Simulation summary

(-111) face of bare monoclinic ZrO<sub>2</sub>, ordered monolayer of the phosphonic acid C11H25O4P (R-PO(OH)2 → RPO3H* + H*, R = 11-hydroxyundecyl, H* on a surface anion), 2.25 molecules per nm², 1 per cell / optB88-vdW on rev-vdW-DF2 geometries (remark: this kind of calculation missed its lab check; such changes were mostly too negative; protons moved, so the layer isn't quite the equation's product) / change in work function on coating (the step in the vacuum level, with no band bending): -0.39 eV
non-crystalline In–Ga–Zn oxide with [In]:[Ga]:[Zn] = 2:1:1, Zn atom (bonded to 4 O; to 5 O without the defect; 2.30 Å from the defect) at an O vacancy with one H 2.9 Å away (charge -1; as H on metal; the missing O was bonded to 2 In, 1 Ga and 1 Zn; the metals nearest to the vacant site are Ga at 1.6 Å, In at 1.9 Å, Zn at 2.3 Å, In at 2.3 Å and Zn at 3.0 Å) / LAK on r2SCAN geometries (remark: such values missed their lab check; a learned potential made the glass; it may ionize in a larger cell; metals trap two of the electrons, and in HSE06 such forms are almost never as stable as charge +1) / quadrupole coupling C_Q of ⁶⁷Zn: -14.3 MHz